DFT results

The recoil ejection of SiF3 from the surface of initially clean asymmetric-dimer Si(100)-p(2×2) with F added to a coverage of 16.9 × 10¹⁴ atoms/cm² (one run with SiF3 recoiling as a unit at an initial 4.183 eV along the outward normal, bound to the surface by 1 Si–Si bond, its Si starting 0.67 Å below the uppermost atom, 1.18 nm² supercell at 0 K) was studied in r2SCAN molecular dynamics, where its maximum atomic displacement in the slab as the SiF3 clears the surface equals 0.48 Å.